## ZnAlPO (Pca21)
r²SCAN results
density: 3.727 g/cm³
mean distance to the nearest neighbour: 2.000 Å
lattice constant a: 6.090 Å
lattice constant b: 6.971 Å
lattice constant c: 5.849 Å
mean distance from the P site to its 4 nearest neighbours: 2.326 Å

## Mg2Ge2P3Bi (C2)
r²SCAN results
density: 4.200 g/cm³
mean distance to the nearest neighbour: 2.434 Å
lattice constant a: 12.42 Å
lattice constant b: 5.877 Å
lattice constant c: 6.052 Å
β of the conventional cell: 117.5 °

## KLaHf2O6 (P4/mmm)
HSE06 results
density: 7.670 g/cm³
mean distance to the nearest neighbour: 2.201 Å
lattice constant a: 4.075 Å
lattice constant c: 8.226 Å
mean distance from the Hf site to its 6 nearest neighbours: 2.057 Å

## CsInBr3 (Fm-3m)
PBEsol results
density: 4.405 g/cm³
mean distance to the nearest neighbour: 2.993 Å
lattice constant a: 11.37 Å
mean distance from the Br site to its first shell of neighbours: 2.700 Å

## MoWNb2S4Se4 (Pmm2)
r2SCAN+D3(BJ) results
density: 6.309 g/cm³
mean distance to the nearest neighbour: 2.495 Å
lattice constant a: 3.318 Å
lattice constant b: 12.56 Å
lattice constant c: 5.747 Å
mean distance from Mo to its 6 nearest neighbours: 2.530 Å

## InYScAl (F-43m)
r²SCAN results
density: 4.994 g/cm³
mean distance to the nearest neighbour: 3.099 Å
lattice constant a: 7.157 Å
mean distance from the In site to its 8 nearest neighbours: 3.099 Å

## RbKP2F8 (C2)
r²SCAN results
density: 2.727 g/cm³
mean distance to the nearest neighbour: 1.878 Å
lattice constant a: 10.95 Å
lattice constant c: 8.281 Å
mean distance from the P site to its 4 nearest neighbours: 1.699 Å

## CdMnP (P4/nmm)
r²SCAN results
density: 6.276 g/cm³
mean distance to the nearest neighbour: 2.536 Å
lattice constant a: 4.158 Å
lattice constant c: 6.071 Å
mean distance from the Cd site to its 9 nearest neighbours: 2.934 Å

## LaCoC2 (Amm2)
r²SCAN results
density: 6.771 g/cm³
mean distance to the nearest neighbour: 1.875 Å
lattice constant a: 3.925 Å
lattice constant b: 4.533 Å
lattice constant c: 6.116 Å
mean distance from the La site to its 14 nearest neighbours: 2.914 Å

## B1 ZnO, uniaxial [001] strain of +1.5%
r²SCAN results
density: 6.874 g/cm³
mean distance to the nearest neighbour: 2.128 Å
shortest distance from Zn to its first shell of neighbours: 2.128 Å
longest distance from Zn to its first shell of neighbours: 2.171 Å
mean transverse strain: -0.540 %
lab value: unstrained ZnO (rock salt, Fm-3m): density = 6.91 g/cm³

## Sr2Cu2SiGe (P-6m2)
PBEsol results
density: 4.985 g/cm³
mean distance to the nearest neighbour: 2.675 Å
lattice constant a: 4.097 Å
lattice constant c: 9.234 Å
mean distance from the Sr site to its 12 nearest neighbours: 3.305 Å

## SrLuCuSe2S (Cmc21)
HSE06 results
density: 6.134 g/cm³
mean distance to the nearest neighbour: 2.556 Å
lattice constant a: 3.996 Å
lattice constant b: 13.41 Å
lattice constant c: 10.43 Å
mean distance from Se to its nearest neighbour: 2.470 Å